Computed values

r2SCAN+rVV10 run on Sn4Ge4Se7S (P1) finished: mean electron mass = 0.30 electron masses
HSE06 run on Mg2PbMnO6 (R3), Li substituting for Mg (site 1 of 2), 1 in 8 (remark: doubtful: it includes the strain energy of another functional's geometry) finished: substitution energy = 4.4 eV
HSE06 run on Ge3Si3N8 (Cc) finished: computed band gap = 4.9 eV
HSE06 run on CaAg3In(100) surface (I4mm), 6.2 Å film (remark: doubtful: it includes the strain energy of another functional's geometry) finished: surface energy = 0.8 J/m²
HSE06 run on calcium hexafluorotitanate, (001) thin film, about 8 Å thick, with Cl for the outermost F finished: ionization potential = 9.2 eV
BEEF-vdW run on Ag3Zn4Al4 (P-1) finished: density of states within about 0.4 eV of the Fermi level = 0.305 states/eV per atom
TM run on WAlO4 (P21/c), (010) surface, 6.8 Å film finished: work function = 4.5 eV
HSE06 run on Ba2CuTeO6 (C2/m), neutral Te monovacancy (site 1 of 2), 40-atom cell finished: computed widest gap near the Fermi level = 1.343 eV, computed gap between filled and empty levels = 1.343 eV, net spin moment of the cell = 2 μB, largest spin moment on one atom = 0.718 μB